Crystal & Case & Method & Remark & Base-10 logarithm of the per-site rate (s⁻¹, per free site) of barrier crossing from the gas at 1 Torr and 400 °C & Base-10 logarithm of the per-site rate (s⁻¹, per free site) of barrier crossing from the gas at 1 Torr and 600 °C & Base-10 logarithm of the per-site rate (s⁻¹, per free site) of barrier crossing from the gas at 1 Torr and 800 °C & Base-10 logarithm of the per-site rate (s⁻¹, per free site) of barrier crossing from the gas at 1 Torr and 1000 °C & log10(k/s⁻¹) from the adsorbed state at 400 °C & log10(k/s⁻¹) from the adsorbed state at 600 °C \\
\hline
otherwise hydrogen-covered silicon (110) surface & reaction SiHCl3(g) → SiHCl2* + Cl* (dissociative adsorption) at two bonded surface atoms (bare Si and bare Si), in-plane supercell area 1.25 nm² & transition-state theory on HSE06-D3(BJ)//r²SCAN+rVV10 & r2SCAN+rVV10 missed its lab check on barriers & 3.0 & 2.6 & 2.4 & 2.3 & 10.4 & 10.7 \\